Simulation summary

r2SCAN meta-GGA run on RbLaSiC4N8 (I-4), neutral Rb_i defect, supercell size: 30 atoms, reference: pure elements finished: energy of formation = 1.14 eV
GGA-PBEsol run on Fe-Ni compound Fe7Ni2 (P-3m1), (0001) slab, 14.6 Å thick finished: magnetic moment per atom = 2.17 μB per atom
r2SCAN+SOC run on Ta2W2MoS10 (Cm), sheet, 1 layer finished: electron affinity = 5.71 eV
HSE06 hybrid DFT run on barium tin telluride (BaSn5Te6) (C2/m) (remark: doubtful: it includes the strain energy of another functional's geometry) finished: enthalpy of formation = -0.53 eV per atom
SevenNet-l3i5 (machine-learned potential) run on yttrium thallium indium bromide (YTl2InBr6) (R3), Pb_Tl defect (site 2 of 2), 1 out of 6 (remark: doubtful: it relaxed to a cell whose proportions differ from the given one's by over 8%) finished: substitution energy E_sub = 0.85 eV
HSE06 hybrid DFT run on Ru-Rh compound Ru2Rh (P-3m1), neutral V_Ru defect (next to 12 Ru), supercell size: 54 atoms finished: electronic DOS in a window of about ±0.4 eV centered on the Fermi energy = 0.809 states/eV per atom
PET-OMat-S (machine-learned potential) run on Zr2CrIr2CuAl2 (P-4m2), neutral Cu_Ir defect (site 1 of 2), supercell size: 32 atoms, reference: pure elements finished: energy of formation = 1.98 eV
r2SCAN meta-GGA run on chromium tantalum carbide (Cr2Ta2C3) (C2/m) finished: cell volume per atom = 10.9 A^3/atom